| crystal | symmetry | method | isochoric specific heat at 298 K [J/(g K)] |
|---|---|---|---|
| HfZr2Ni4Sb4 | I-42m | DFT (r2SCAN) | 0.238 |
| SrTlPS4 | Pnma, orthorhombic | r²SCAN+rVV10 | 0.343 |
| KPrPdO3 | C2/m | DFT (r2SCAN) | 0.381 |
| AlInAg2Te4 | I-4, tetragonal | r²SCAN+rVV10 | 0.221 |
| LaCN2F | P2_1/m, monoclinic | DFT (r2SCAN) | 0.455 |
| PbMnS2O8 | P4_32_12, tetragonal | r²SCAN+U | 0.443 |
| InFeBa2O5 | Imma, orthorhombic | r²SCAN+U | 0.360 |
| C2HK5N4 | P4/ncc, tetragonal | r²SCAN+rVV10 | 0.818 |
| Ag2BaO4 | I4_1/a, tetragonal | DFT (r2SCAN) | 0.339 |
| LiAuS | Fddd | DFT (r2SCAN) | 0.288 |
| Li2CeMgSe4 | P2/m | DFT (r2SCAN) | 0.385 |
| ordered Sr0.75Ca0.25O | Pm-3m, cubic | DFT (r2SCAN) | 0.483 |
| Sn5Se4 | P2_1/c, monoclinic | r²SCAN+rVV10 | 0.240 |
| CrGaMgS4 | Imma, orthorhombic | DFT (r2SCAN) | 0.563 |
| ZrS2O8 | Pnma, orthorhombic | DFT (r2SCAN) | 0.607 |
| Ga2SnO4 | Ama2 | DFT (r2SCAN) | 0.418 |
| spinel CdY2S4 | - | r²SCAN+rVV10 | 0.385 |
| ZnSrAs2O7 | P2_1/c, monoclinic | DFT (r2SCAN) | 0.490 |
| PdSrBaF6 | Aea2, orthorhombic | DFT (r2SCAN) | 0.448 |
| NbPrO4 | C2/c, monoclinic | DFT (r2SCAN) | 0.387 |
| Ca2SrBa3Te6 | C2/m, monoclinic | r²SCAN+rVV10 | 0.218 |
| SmPO4 | P6422 | DFT (r2SCAN) | 0.409 |
| Tl2Cs3Cl9 | R-3c, rhombohedral | r²SCAN+rVV10 | 0.299 |
| Al2AuCuS4 | I-42m, tetragonal | DFT (r2SCAN) | 0.395 |
| stillwellite-(Ce) (CeSiBO5) | - | r²SCAN+U | 0.476 |
| Ru2NiSr6O12 | C2/m, monoclinic | r²SCAN+U | 0.440 |
| ordered In0.5Ga0.5N | Pmc2_1, orthorhombic | DFT (r2SCAN) | 0.349 |
| Li2CsBS3 | Pnma, orthorhombic | DFT (r2SCAN) | 0.564 |
| Ba2Pd(PO4)2 | C2/m | DFT (r2SCAN) | 0.397 |
| BiZnSr2As | Cmc2_1, orthorhombic | r²SCAN+rVV10 | 0.231 |
| defect chalcopyrite Al2CdSe4 | - | r²SCAN+rVV10 | 0.331 |
| InAsO4 | I4_1/amd, tetragonal | DFT (r2SCAN) | 0.434 |